We ran r2SCAN+rVV10 on ordered Rb0.5Li0.5BBr4 in No. 148 and found that its electron density of states mass is 5.9 m_e, its effective density of conduction states at 300 K is 3.6e+20 per cm³, its distance to the next conduction band is 0.00 eV, its hole mass is 4.6 m_e, its hole density of states mass is 12 m_e and its effective density of valence states at 300 K is 1.1e+21 per cm³.

We ran r2SCAN on Ag2RhMg8 in No. 12 and found that its unscreened plasma energy of free electrons is 5.83 eV, its least unscreened plasma energy over polarisations is 5.01 eV, its lowest plasmon is 10.49 eV, its plasmonic quality −ε1/ε2 at 633 nm is 0.54, its sunlight absorbed by an opaque piece is 24 % and its daylight through a 10 nm film is 22 %.